DFT results

## the reaction Ru(PhEt)(chd)* → Ru(chd)* + PhEt* on Ru(10-15) precovered with 5.9 NH per nm², 1.69 nm² cell, PhEt: ethylbenzene, chd: 1,3-cyclohexadiene
rev-vdW-DF2 results
remark: the layer rearranges into a higher form than its reference, and a lower one may exist; the search may have missed a lower arrangement of the layer
stretched Ru-C bond length in the TS geometry (bond breaking): 3.29 Å
transition-state imaginary-mode wavenumber with immobile slab atoms, sign dropped: 13 cm-1
transition-state net Bader charge of the adsorbate: -0.74 e
ZPE correction to E_a,fwd: -0.01 eV

## RhAl (space group #221), zirconium diffusion by exchange with a vacancy, replacing aluminum, with an aluminum-site vacancy as its partner
PBEsol on r²SCAN geometries results
remark: not checked against measurements; activation energies built on it missed their lab check
activation energy for migration in three dimensions: 2.39 eV
maximum saddle-point energy of the dopant-moving jumps, with the lowest dopant–vacancy pair as zero: 2.39 eV

## surface formed by adsorbing 2.2 HCl per nm² on hydroxylated MgO(111) with 13.1 bridging OH groups per nm², removal of one surface atom as MgCl2(g), A = 0.92 nm² per surface cell
rev-vdW-DF2//r²SCAN+rVV10 results
remark: not checked against measurements; an upper bound
E_rem, lowest value among the sites found, any ligands sourced from the surface: 4.57 eV

## free-standing (100) slab of polar orthorhombic (Pca21) HfO2 with 6 cation layers, clean 1×2 slab, polar direction c, 1 V_O and 1 substitutional Ba on Hf sites per 51 Å² cell, dopants in cation layer 2 (surface = 1)
one-shot HSE06 on r²SCAN+rVV10 orbitals and geometries results
remark: the same calculation in r2SCAN+rVV10 missed its lab check; includes a lasting rearrangement of the host
E_seg(Ba) from mid-film, negative when favorable: -0.907 eV per Ba

## gas-phase dissociative ionization e⁻ + RuH(hfac)(CO)2 → Ru(hfac)(CO)2⁺ + H + 2 e⁻, hfac: hexafluoroacetylacetonato
ωB97M-V//ωB97X-D3(BJ) results
remark: not checked against measurements
0 K thermochemical limit for the reaction: 11.16 eV

## an O vacancy with added 2 H near the interface of amorphous HfO2 on amorphous SiO2, 2.7 Å into the amorphous HfO2 from interface 1
HISS results
remark: one site in one model; the same calculation in HSE06 missed its lab check
Fermi level above the amorphous HfO2 VBM at which charge states +2 and 0 have equal formation energy: 4.34 eV

## AlH(CH3)2* → Al(CH3)2* + H*, Al/Ni-terminated NiAl(110), 2.4 acac nm⁻² precoverage, 1.64 nm² cell, acac: acetylacetonate
harmonic transition-state theory on rev-vdW-DF2 results
remark: this method missed its lab check on clean surfaces' barriers; the layer rearranges into a lower form than its reference
log10 of the reverse rate coefficient in s⁻¹ per surface site at 300 °C, for unit coverages of the reacting species: 8.0

## bixbyite In2O3 (space group Ia-3), Mo on In's site next to interstitial F, in its lowest form at each charge
DFT (r2SCAN) results
remark: not checked against measurements
defect relaxation volume for q = 0: 1.4 Å3

## a-InZnO (In:Zn = 1:5), O atom (bonded to 4 Zn; 3.18 Å from the defect) at an O vacancy (charge 0; the missing O was bonded to 4 Zn; nearest metals Zn at 1.6 Å, Zn at 1.7 Å, Zn at 1.8 Å, Zn at 2.0 Å and Zn at 3.4 Å)
DFT (r2SCAN) results
remark: such values missed their lab check; a learned potential made the glass
NQCC C_Q for ¹⁷O: -1.79 MHz
electric-field-gradient (EFG) asymmetry η: 0.85

## a-GaZnO (Ga:Zn = 1:5), O atom (bonded to 4 Zn; 3.19 Å from the defect) at interstitial H (charge +1; as a hydroxyl; nearest metals Zn at 2.4 Å, Ga at 2.5 Å, Zn at 2.6 Å, Zn at 2.6 Å and Zn at 2.8 Å)
LAK on r²SCAN geometries results
remark: such values missed their lab check; a learned potential made the glass; includes a lasting rearrangement of the glass
NQCC C_Q for ¹⁷O: 2.61 MHz

## amorphous In-Ga-Zn oxide (In:Ga:Zn = 5:1:6), O atom (bonded to 1 In and 3 Zn at 1.98 to 2.19 Å), defect-free, quenched sample 6
HSE06 on r²SCAN geometries results
remark: such values missed their lab check; a learned potential made the glass
NQCC C_Q for ¹⁷O: 2.86 MHz

## alpha-Al2O3 (space group #167), tantalum at an interstitial site, most stable geometry for each charge state
hybrid DFT (HSE06) results
remark: not checked against measurements
relaxation volume in charge state +1 with the Fermi level at the valence band maximum: 22.7 Å3
defect relaxation volume in charge state +1 at E_F = E_CBM: 31.0 Å3